{"compound": "(11-20)-oriented rhombohedral As1 Ga1 In1 N1 surface", "space_group": "#160", "system": "7.4 Å thick", "method": "PET-MAD-S 1.6 (machine-learned potential)", "E_surf [J m-2]": -0.07}
{"compound": "(11-20)-oriented L11 PtCu surface", "space_group": "#166", "system": "5.5 Å thick", "method": "PET-MAD-S 1.6 (machine-learned potential)", "E_surf [J m-2]": 2.22}